First-principles data

## SrCaSe4 (P4/nbm)
revTPSS results
cell volume per atom: 26.0 Å3/atom

## RhGeS (P21/c)
r²SCAN results
cell volume per atom: 16.5 Å3/atom